Calculated properties

UAs (space group Pm-3m), (110) surface, 9.8 Å film / GGA-PBEsol / mean distance to the nearest neighbour: 2.930 Å / distance between the film's outermost nuclei: 7.541 Å / shortest distance between two atoms: 2.869 Å
Ag3SiTe4 (space group Pmn21), (110) surface, 11.3 Å film / r²SCAN / mean distance to the nearest neighbour: 2.610 Å / distance between the film's outermost nuclei: 10.44 Å / shortest distance between two atoms: 2.511 Å